DFT (r2SCAN) gives the (100) surface plane of ScIr2Al (Fm-3m, #225) a workfunction of 4.0 eV.